Simulation summary

| Crystal | Space group | System | Theory | Result |
|---|---|---|---|---|
| ScGaAl2O6 | C2/c | - | r2SCAN with spin–orbit coupling | valence spin splitting 0.00 meV; valence spin splitting coefficient α 0.00 eV Å; conduction spin splitting 0.00 meV; conduction spin splitting coefficient α 0.00 eV Å |
| Co3B7O13I | R3c | - | HSE06 | calculated least direct gap 4.48 eV; calculated band gap with spin-orbit coupling 4.34 eV |
| La4BiAs3 | Pmmm | - | r2SCAN+rVV10 | colour CIELAB (L*) 64; colour CIELAB (a*) 2; colour CIELAB (b*) -4; colour CIELAB (C*) 4 |
| Rb2EuP4O12 | I-4 | Mössbauer signal from 151Eu nuclei | r²SCAN | isomer shift against EuF3 (Eu) -15.1 mm/s; quadrupole coupling (Eu) -3.10 mm/s; field gradient Vzz (Eu) -2.47 ×10²¹ V/m²; field gradient's asymmetry (Eu) 0.00 |
| La2Au4GaSi3 | P-4m2 | - | r²SCAN | electrons per atom (filled shells, Ga 4s) 1.3; band centre from the Fermi level (filled shells, Ga 4s) -6.62 eV; electrons per atom (filled shells, Ga 4p) 2.2; band centre from the Fermi level (filled shells, Ga 4p) -3.60 eV; electrons per atom (filled shells, Si 3p) 3.0; band centre from the Fermi level (filled shells, Si 3p) -3.62 eV |
| Mg2GaCr3S8 | R-3m | - | r²SCAN | field gradient Vzz (Mg) 0.029 ×10²¹ V/m²; field gradient's asymmetry (Mg) 0.00; quadrupole coupling size (Mg) 0.140 MHz; highest NQR line (Mg) 0.042 MHz; field gradient Vzz (Ga) -0.84 ×10²¹ V/m²; field gradient's asymmetry (Ga) 0.00 |
| FeNiRuAl | F-43m | - | r²SCAN | volume 12.5 Å³/atom |
| Zr4AgAuC2 | Amm2 | - | r²SCAN | states at the Fermi level per eV per atom of its element (Zr 4d) 0.89; states at the Fermi level per eV per atom of its element (Ag 4d) 0.052; states at the Fermi level per eV per atom of its element (Au 5d) 0.088; states at the Fermi level per eV per atom of its element (C 2p) 0.12 |
| FeAuBr4 | P-42c | - | r2SCAN+U+rVV10 | electron effective mass 8.20 m_e |
| Sr3GaTi2O9 | P-3m1 | - | r²SCAN | electrons per atom (filled shells, O 2p) 5.0; band centre from the Fermi level (filled shells, O 2p) -2.01 eV |
| La2Ni4IrGe3 | P-4m2 | - | r²SCAN | states at the Fermi level 0.82 per eV per atom |
| BaPd6Ga12 | R-3m | - | r²SCAN | electrons per atom (filled shells, Ba 5p) 5.9; band centre from the Fermi level (filled shells, Ba 5p) -13.91 eV; electrons per atom (filled shells, Pd 4d) 9.2; band centre from the Fermi level (filled shells, Pd 4d) -3.90 eV; electrons per atom (filled shells, Ga 4s) 1.1; band centre from the Fermi level (filled shells, Ga 4s) -6.58 eV |
| VFe2Pd | P4/mmm | - | r²SCAN | field gradient Vzz (V) 1.19 ×10²¹ V/m²; field gradient's asymmetry (V) 0.00; quadrupole coupling size (V) 1.50 MHz; highest NQR line (V) 0.321 MHz; field gradient Vzz (Fe) 2.26 ×10²¹ V/m²; field gradient's asymmetry (Fe) 0.33 |
| Cs2Pb2UTe6 | C2/m | - | r2SCAN+rVV10 | volume 43.2 Å³/atom |
| CrNi6Cu | P4/mmm | - | r²SCAN | quadrupole coupling size (Cu) 5.14 MHz; highest NQR line (Cu) 2.57 MHz |
| Ti2Pt2In | P4_2/mnm | - | r²SCAN | reflectance (450 nm) 55 %; reflectance (550 nm) 57 %; reflectance (633 nm) 61 %; reflectance (650 nm) 61 % |
| Ni5SbSe2 | I4/mmm | - | r2SCAN+rVV10 | electrons per atom (filled shells, Ni 3d) 8.9; band centre from the Fermi level (filled shells, Ni 3d) -2.18 eV; electrons per atom (filled shells, Sb 5s) 1.6; band centre from the Fermi level (filled shells, Sb 5s) -11.37 eV; electrons per atom (filled shells, Sb 5p) 3.6; band centre from the Fermi level (filled shells, Sb 5p) -5.62 eV |
| Ga2UBr6 | P2_1/c | - | r2SCAN+U | formation energy -1.15 eV/atom |
| Ca5C2Se | Cm | - | r²SCAN | elastic constant (C44) 8.4 GPa; elastic constant (C55) 14.7 GPa; elastic constant (C66) 10.0 GPa; elastic constant (C15) -0.7 GPa; elastic constant (C25) -0.6 GPa; elastic constant (C35) 0.2 GPa |
| SrLaPd4Sn2 | P-6m2 | - | r²SCAN | interband ε2 (3 eV) 7.5; interband ε2 (5 eV) 5.9 |
| La5Cu2Ag5 | C2/m | - | r²SCAN | plasma frequency 2.69 eV; rms Fermi velocity 3.07 ×10⁵ m/s; resistivity times mean free path 22.6 ×10⁻¹⁶ Ω m²; lowest plasma frequency 2.19 eV; highest plasma frequency 3.34 eV; resistivity times mean free path along best axis 16.0 ×10⁻¹⁶ Ω m² |
| KTiS2 | R3m | - | HSE06 | sizes of the largest moments within atomic spheres (Ti) 0.81 μB |
| LaMg4Ru | Pmma | - | r²SCAN | electrons per atom (filled shells, La 5d) 2.7; band centre from the Fermi level (filled shells, La 5d) -1.80 eV; electrons per atom (filled shells, La 4f) 0.3; band centre from the Fermi level (filled shells, La 4f) -1.64 eV; electrons per atom (filled shells, Ru 4d) 7.9; band centre from the Fermi level (filled shells, Ru 4d) -2.00 eV |
| DyNiGe2 | Cmcm | - | r²SCAN | interband ε2 (3 eV) 13; interband ε2 (5 eV) 11 |